compound; case; method; remark; free-surface segregation energy from an interstitial site in bulk CoSi (negative if bound) (solute on the Ti fracture surface) [eV]
interstitial N at the coincidence interface of B20 CoSi(001) with Ti(0001); one solute atom per 1.15 nm², matched at 6:15 surface cells, rotated by 0°, Ti strained by 3.4% and -0.5%; DFT-r2SCAN; "not checked against measurements; an idealized interface, with no sites tried inside the Ti; the partner has distorted; the host has moments that may be an artifact; the interface was relaxed in a higher electronic state; the conductor would break within itself first"; -6.36